When a freestanding sheet of GeSSe in P3m1 (2 layers thick) is calculated with r²SCAN+D3(BJ) (remark: doubtful), the CBM depth below vacuum is 6.1 eV.
When the (110) surface of chalcopyrite BeSiAs2 in I-42d (3.8 Å film) is calculated with LAK, the CBM depth below vacuum is 4.2 eV.